Computed values

At the PBEsol on HSE06 geometries level, Sb_Al in α-alumina [R3̄c] (defect charge -1, electron spin 1/2, point symmetry ~C3) shows a net spin on all the Al atoms of 0.05 electrons, a net spin on all the O atoms of 0.45 electrons and a net spin on all the Sb atoms of 0.50 electrons.

According to PBEsol on HSE06 geometries, the V_Al–V_N center in AlN (aluminum nitride) (spin-3/2 center with charge +3, near-Cs symmetry) (remark: a state with opposed spins is lower; the ground state is unsure) has a net spin on all the Al atoms of 0.08 electrons and a net spin on all the N atoms of 2.92 electrons.